Calculated properties

Y6RuIn2 [P-62m], neutral indium-on-yttrium antisite defect (13-fold site), simulation box of 54 atoms
functional: r²SCAN
density of states within about 0.4 eV of the Fermi energy: 1.001 states/eV per atom

KVCl6 [F-43m]
functional: LDA
remark: doubtful: it includes the strain energy of another functional's geometry
ΔE_f: -1.44 eV per atom

orthorhombic InS [Pnnm], palladium-on-sulfur substitution, 1/16 substitution
functional: r²SCAN
remark: doubtful: it relaxed to a cell whose proportions differ from the given one's by over 8%
ΔE_sub: 1.83 eV

YbHgSn [P63mc], (11-20) surface plane, 4.8 Å thick
functional: GGA-PBEsol
remark: doubtful: the cells may differ in a second way, such as a distortion that only some of them made, so their differences needn't come from the stated change
work function Φ: 4.09 eV